{"formula": "YAgS2", "sg": "#62", "xc": "DFT-r2SCAN", "strongest infrared line [cm-1]": 244, "strongest infrared line's intensity [km/mol]": 464, "total infrared intensity [km/mol]": 1781, "highest polar longitudinal frequency [cm-1]": 347}
{"formula": "Cd3ZnO4", "sg": "P-43m", "xc": "DFT-r2SCAN", "mean phonon frequency [cm-1]": 269, "Debye temperature of the mean phonon frequency [K]": 517, "widest phonon gap [cm-1]": 137, "zero point energy [meV/atom]": 50.1, "isochoric specific heat at 298 K [J/(g K)]": 0.359}
{"formula": "Ba2Ca2BiSbO", "sg": "#107", "xc": "r2SCAN+rVV10", "rms displacement along one axis at 298 K (Ba) [Å]": 0.103, "rms displacement along one axis at 298 K (Ca) [Å]": 0.100, "rms displacement along one axis at 298 K (Bi) [Å]": 0.094, "rms displacement along one axis at 298 K (Sb) [Å]": 0.094, "rms displacement along one axis at 298 K (O) [Å]": 0.107}
{"formula": "CuZnMnSnSe4", "sg": "#82", "case": "300 K", "xc": "r2SCAN+rVV10", "cubic forces at classical thermal displacements percent of harmonic": 24, "four phonon percent of heat carrying phonons scattering": 13, "tunnelling percent of conductivity": 12}
{"formula": "ThTe3", "sg": "#11", "case": "mobile electrons", "xc": "r2SCAN with spin–orbit coupling", "remark": "The undoped crystal's own electrons and holes change the coefficient by 10 μV/K or more up to 10¹⁸ per cm³ at 600 K and up to 10¹⁹ at 900 K, and the second set's often at heavier doping and lower temperature too. Those values hang on the gap, and on giving electrons and holes the same relaxation time. r2SCAN usually makes a gap too narrow. HSE06 gives these bands a gap of 0.76 eV", "highest power factor over relaxation time (300 K) [×10¹⁰ W/(m K² s)]": 25, "highest power factor over relaxation time (600 K) [×10¹⁰ W/(m K² s)]": 60, "highest power factor over relaxation time (900 K) [×10¹⁰ W/(m K² s)]": 99}
{"formula": "AgMg2InS4", "sg": "Cm", "xc": "DFT-r2SCAN", "computed least direct gap [eV]": 1.08}
{"formula": "Zn3BeSe4", "sg": "#215", "xc": "DFT-r2SCAN", "remark": "signs depend on the cell's orientation", "second-harmonic coefficient (d14) [pm/V]": 14.7}
{"formula": "Ca4SbAsO", "sg": "#107", "case": "600 K", "xc": "DFT-r2SCAN", "lattice thermal conductivity within one 100 nm grain (a) [W/(m K)]": 1.6, "lattice thermal conductivity within one 100 nm grain (b) [W/(m K)]": 1.6, "lattice thermal conductivity within one 100 nm grain (c) [W/(m K)]": 1.0}
{"formula": "CuBC4N4", "sg": "P-43m", "xc": "DFT-r2SCAN", "remark": "signs depend on the cell's orientation", "electrons' part of the Pockels coefficient (r41) [pm/V]": 8.33}
{"formula": "Cu4In3AlSe8", "sg": "#1", "xc": "DFT-r2SCAN", "remark": "signs depend on the cell's orientation", "piezoelectric strain coefficient (d21) [pC/N]": 0.1, "piezoelectric strain coefficient (d22) [pC/N]": 0.0, "piezoelectric strain coefficient (d23) [pC/N]": -0.1, "piezoelectric strain coefficient (d24) [pC/N]": 0.0, "piezoelectric strain coefficient (d25) [pC/N]": -2.5, "piezoelectric strain coefficient (d26) [pC/N]": -2.6}
{"formula": "Bi2Se3", "sg": "#11", "lab value": "Bi2Se3 (R-3m): Debye temperature = 180 K", "xc": "r2SCAN+rVV10", "highest phonon frequency [cm-1]": 182, "highest longitudinal phonon frequency at gamma [cm-1]": 181, "mean phonon frequency [cm-1]": 102, "Debye temperature of the mean phonon frequency [K]": 195, "widest phonon gap [cm-1]": 0, "zero point energy [meV/atom]": 18.9}
{"formula": "Sr3Lu4O9", "sg": "#146", "xc": "DFT-r2SCAN", "remark": "signs depend on the cell's orientation", "ions' part of the Pockels coefficient (r33) [pm/V]": -2.39, "ions' part of the Pockels coefficient (r11) [pm/V]": 1.25, "ions' part of the Pockels coefficient (r13) [pm/V]": -0.53, "ions' part of the Pockels coefficient (r51) [pm/V]": -0.22, "ions' part of the Pockels coefficient (r22) [pm/V]": 0.09, "ions' part of the Pockels coefficient (r41) [pm/V]": 0.08}